Simulation summary

Mn at the fcc Ir Σ9 (221)[1-10] symmetric tilt GB, substitutional at the most compressed Ir site, one solute per 0.89 nm²; r2SCAN (remark: this method missed its lab check); dopant or impurity segregation energy, bulk Ir substitutional site as zero (negative if trapped): -0.03 eV